First-principles data

the aqueous reaction CH3C(O)OOH + GeF(OH)2(SiH3) → CH3COOH + GeF(OH)2(OSiH3), undissociated molecules at 1 mol/L in pure water, no explicit solvent by DLPNO-CCSD(T)/CBS//B3LYP-D4 plus ωB97M-V/SMD solvation (remark: checked against only a few measurements) => Δ_rG(25 °C) -442.3 kJ mol⁻¹
HF + SiF(OH)2(SiH3) → SiF2(OH)2 + SiH4 (in water), 1 molar in pure water, molecules treated as undissociated, explicit solvent omitted by r2SCAN-D4/SMD//B3LYP-D4 (remark: checked against only a few measurements; the continuum hydrates HF too weakly) => Δ_rG(25 °C) -155.6 kJ mol⁻¹